Task: estimate the MS-B86bl result for CoPtSi(110) surface (F-43m) (9.6 Å film) (remark: doubtful: it includes the strain energy of another functional's geometry).
Answer: surface energy 2.12 J/m²

Task: estimate the r2SCAN+SOC result for Ca2YZn3(110) surface (P4/mmm) (5.0 Å film) (remark: doubtful: it includes the strain energy of another functional's geometry).
Answer: surface energy 0.84 J/m²

Task: estimate the PET-MAD-S 1.6 (machine-learned potential) result for TaRuCu2(100) surface (I4/mmm) (5.4 Å film).
Answer: surface energy 2.76 J/m²

Task: estimate the r2SCAN meta-GGA result for Mg3Hf2TaN6(100) surface (C2/m) (13.3 Å film).
Answer: surface energy 1.34 J/m²

Task: estimate the HSE06 hybrid DFT result for orthorhombic perovskite calcium ruthenium trioxide(001) surface (5.3 Å film) (remark: doubtful: it includes the strain energy of another functional's geometry).
Answer: surface energy 1.24 J/m²

Task: estimate the r2SCAN meta-GGA result for C54 titanium digermanide(010) surface (Fddd) (4.3 Å film).
Answer: surface energy 1.41 J/m²

Task: estimate the r2SCAN meta-GGA result for Cd4MnS4Se(100) surface (I-4) (18.3 Å film).
Answer: surface energy 0.80 J/m²

Q: What does HSE06 hybrid DFT give for the (11-20) surface of BaSrNCl (R3m) (15.7 Å film)?
A: The surface energy is 0.56 J/m².

Q: What does GAM give for the (100) surface of KCuO2 (Cmcm) (4.5 Å film) (remark: doubtful: it includes the strain energy of another functional's geometry)?
A: The surface energy is 0.24 J/m².

Q: What does PET-OMat-S (machine-learned potential) give for TaVGe(100) surface (P4/nmm) (7.1 Å film)?
A: The surface energy is 2.33 J/m².

Task: estimate the r2SCAN meta-GGA result for Rb2MgCdF6(110) surface (Fm-3m) (6.0 Å film).
Answer: surface energy 0.91 J/m²

Q: What does DFT-LDA give for YBiO4(001) surface (P2/c) (8.2 Å film) (remark: doubtful: it includes the strain energy of another functional's geometry)?
A: The surface energy is 1.44 J/m².

Task: estimate the EAM (force field) result for Cu4Al(010) surface (P21/m) (8.3 Å film).
Answer: surface energy 1.22 J/m²

Task: estimate the DFT (PBEsol) result for Ag2AsSe3(100) surface (Imm2) (9.1 Å film).
Answer: surface energy 0.21 J/m²

Q: What does DFT (PBEsol) give for the (110) surface of Heusler HfNi2Al (Fm-3m) (8.5 Å film)?
A: The surface energy is 1.96 J/m².

Q: What does r2SCAN meta-GGA give for Ti2Ni3Cu(11-20) surface (P-3m1) (8.3 Å film)?
A: The surface energy is 1.97 J/m².

Task: estimate the r2SCAN+SOC result for the (10-10) surface of SrPd2Ga (P63/mmc) (3.8 Å film) (remark: doubtful: it includes the strain energy of another functional's geometry).
Answer: surface energy 1.28 J/m²

Q: What does r2SCAN meta-GGA give for SrRhZn(110) surface (Pnma) (7.7 Å film)?
A: The surface energy is 0.97 J/m².

Task: estimate the r2SCAN meta-GGA result for Ta2Pt(001) surface (I4/mmm) (12.7 Å film).
Answer: surface energy 3.45 J/m²

Task: estimate the SevenNet-0 (machine-learned potential) result for Fe5Pt2Pd2Ni(110) surface (P4mm) (3.7 Å film).
Answer: surface energy 1.42 J/m²

Task: estimate the DFT (PBEsol) result for the (110) surface of Rh5CuAl4 (P4/mmm) (6.3 Å film).
Answer: surface energy 2.24 J/m²

Q: What does HSE06 hybrid DFT give for cadmium cyanamide(10-10) surface (R-3m) (6.1 Å film) (remark: doubtful: it includes the strain energy of another functional's geometry)?
A: The surface energy is 0.65 J/m².

Task: estimate the DFT (PBEsol) result for the (110) surface of Ti2NbC (C2/m) (10.3 Å film).
Answer: surface energy 2.48 J/m²

Task: estimate the GAM result for MgCdZnSe3(10-10) surface (P63mc) (3.6 Å film) (remark: doubtful: it includes the strain energy of another functional's geometry).
Answer: surface energy 0.20 J/m²

Task: estimate the SG4 result for the (101) surface of Ta5W4Pd (P4/mmm) (12.7 Å film) (remark: doubtful: it includes the strain energy of another functional's geometry).
Answer: surface energy 3.50 J/m²

Task: estimate the DFT (PBEsol) result for KLiZnO2(110) surface (C2/m) (9.4 Å film).
Answer: surface energy 0.92 J/m²

Q: What does r2SCAN meta-GGA give for the (11-20) surface of Sc3Zr (P-6m2) (9.8 Å film)?
A: The surface energy is 1.38 J/m².

Q: What does HSE06 hybrid DFT give for EuCoO3 perovskite(001) surface (10.5 Å film) (remark: doubtful: it includes the strain energy of another functional's geometry)?
A: The surface energy is 1.29 J/m².

Q: What does r2SCAN+rVV10 give for TlCdSbBr6(11-20) surface (P312) (14.3 Å film)?
A: The surface energy is 0.20 J/m².

Q: What does MACE-MPA-0 (machine-learned potential) give for In2Au2Sn(10-10) surface (P-3m1) (11.9 Å film)?
A: The surface energy is 0.62 J/m².

Q: What does DFT (PBEsol) give for Y2Pt4InAl(10-10) surface (P-3m1) (11.5 Å film)?
A: The surface energy is 1.81 J/m².

Task: estimate the HSE12s result for TiRh5Ga4(110) surface (P4/mmm) (4.2 Å film) (remark: doubtful: it includes the strain energy of another functional's geometry).
Answer: surface energy 1.78 J/m²